First-principles data

HSE06 predicts that Cr5Si3 in I4/mcm, No. 140 has an enthalpy of formation of -0.03 eV/atom. When it is measured, the formation enthalpy is -279.6 kJ/mol (298.15 K).